Calculated properties

crystal	symmetry	method	electronic density of states near the Fermi level (within about 0.2 eV) [states/eV per atom]	spin polarisation in the vicinity of the Fermi level [%]	largest local magnetic moment (spin contribution) [μ_B]
Fe₃RuTa₄	P4/mmm	AM05	0.769	55.87	1.323